First-principles data

Compound  Symmetry  System  Method  Formation energy of the most stable exchange antisite pair [eV]
ZrHfScN3  Imm2, no. 44  elements: metals  r²SCAN  0.00
IrRh2  Cmcm, no. 63  elements: metals  r²SCAN  0.02
SnGeSe2  R3m, no. 160  elements: metals  HSE06+D3  0.06
Be2Zr3Ge2  Immm, no. 71  elements: metals  r²SCAN  0.99